tetragonal AuInSb [P4/nmm] | OFR2 | density of states within about 0.2 eV of the Fermi level: 0.337 states/eV per atom